{"compound": "zirconium ruthenium phosphide (ZrRuP)", "space_group": "P31m, no. 157", "system": "Sb on the P site (next to 3 Ru and 6 Zr), 1 in 9", "method": "LAK", "remark": "doubtful: it includes the strain energy of another functional's geometry", "substitutional energy [eV]": 2.23}
{"compound": "Au4Si", "space_group": "I-42m, no. 121", "system": "(110) slab, 12.0 Å film", "method": "PBEsol", "work function Φ [eV]": 4.60}
{"compound": "SrFeO6I", "space_group": "P312, no. 149", "method": "PBEsol", "remark": "not the ground state", "softest optical mode frequency at q = 0 (negative if unstable) [cm^-1]": 108.5}
{"compound": "La2Pd3Si3", "space_group": "Pmmn, no. 59", "method": "r2SCAN", "cell parameter a [angstrom]": 4.275, "b lattice parameter [angstrom]": 4.282, "lattice parameter c [angstrom]": 17.31}
{"compound": "KGdPdO3", "space_group": "C2/m, no. 12", "system": "(100) slab, 18.8 Å film", "method": "r2SCAN", "VBM depth below vacuum [eV]": 3.37}
{"compound": "Y2FeAl5Ga", "space_group": "I4mm, no. 107", "method": "r2SCAN", "electronic DOS in a window of about ±0.4 eV centered on the Fermi energy [states/eV per atom]": 0.361}
{"compound": "CdZn4S2Te3", "space_group": "Cm", "system": "(010) surface, 6.2 Å film", "method": "optPBE-vdW", "VBM depth below vacuum [eV]": 5.68}
{"compound": "Ta3Te2", "space_group": "I4/mmm, no. 139", "method": "HSE06+D3(BJ)", "theoretical bandgap [eV]": 0.00}